Computed values

| Formula | Symmetry | Method | Result |
|---|---|---|---|
| CsLiCeBr5 | C2/c, no. 15 | r²SCAN+U shifted to the HSE06 gap | refractive index at long wavelengths 1.60; electronic permittivity 2.57; refractive index at 589 nm 1.62; birefringence at long wavelengths 0.022; birefringence at 589 nm 0.023; Abbe number 49 |
| BaSrMgSbAs | Cmc21, no. 36 | r²SCAN+rVV10 | mean Bader basin volume (Ba) 29.9 Å³; mean Bader basin volume (Sr) 22.9 Å³; mean Bader basin volume (Mg) 8.2 Å³; mean Bader basin volume (Sb) 52.6 Å³; mean Bader basin volume (As) 52.3 Å³ |
| Mg3Rh4Ga | R-3m, no. 166 | r²SCAN | colour CIELAB (L*) 77; colour CIELAB (a*) 2; colour CIELAB (b*) 1; colour CIELAB (C*) 2 |
| Ca3Pd2 | R-3, no. 148 | r²SCAN | interband ε2 (3 eV) 5.6; interband ε2 (5 eV) 3.6 |
| IrPt3Ge4 | Pm, no. 6 | r²SCAN | electrons per atom (filled shells, Ir 5d) 8.1; band centre from the Fermi level (filled shells, Ir 5d) -3.41 eV; electrons per atom (filled shells, Pt 5d) 8.9; band centre from the Fermi level (filled shells, Pt 5d) -4.33 eV; electrons per atom (filled shells, Ge 4s) 1.5; band centre from the Fermi level (filled shells, Ge 4s) -9.57 eV |
| TiNbMnCo | F-43m, no. 216 | r²SCAN with spin–orbit coupling | spin magnetisation 0.24 T |
| ordered Sr0.375Ca0.625 | P4mm, no. 99 | r²SCAN | volume 47.9 Å³/atom |
| Li4BeCl6 | Cc | r²SCAN shifted to the HSE06 gap | onset of direct absorption at 1 per μm 7.43 eV; theoretical onset above band gap 0.13 eV; onset of direct absorption at 10 per μm 8.26 eV; direct absorption at 589 nm 0.00 per μm; efficiency of an ideal solar cell 0.5 μm thick by direct absorption 0.0 % |